r2SCAN+rVV10 gives Y+V co-substituted Hf₀.₅Zr₀.₅O₂ with the tetragonal P42/nmc structure (cation-site fractions: 9.38% Y, 9.38% V) (fully relaxed Hf₁₃Zr₁₃Y₃V₃O₆₄ supercell, one special quasi-random structure) an effective coordination number of Y of 7.5, a mean Y bond length of 2.303 Å, an effective coordination number of Hf of 6.5, a mean Hf bond length of 2.131 Å, an effective coordination number of Zr of 6.3 and a mean Zr bond length of 2.133 Å. r2SCAN+rVV10 predicts that polar Pca2₁ ZrO₂ with cation-site fractions of 6.25% Y and 3.12% Mo (fully relaxed Zr₂₉Y₂MoO₆₄ supercell, one special quasi-random structure) has an effective coordination number of Y of 6.7, a mean Y bond length of 2.263 Å, an effective coordination number of Zr of 6.7, a mean Zr bond length of 2.145 Å, an effective coordination number of Mo of 5.8 and a mean Mo bond length of 1.947 Å. r2SCAN+rVV10 gives polar orthorhombic ZrO₂ (space group Pca2_1) with 6.25% of the cations replaced by Y and 3.12% of the anions replaced by H (fully relaxed Zr₃₀Y₂O₆₂H₂ supercell, one special quasi-random structure) an effective coordination number of Y of 6.9, a mean Y bond length of 2.257 Å, an effective coordination number of Zr of 6.7, a mean Zr bond length of 2.144 Å, an effective coordination number of O of 3.4 and a mean O bond length of 2.148 Å.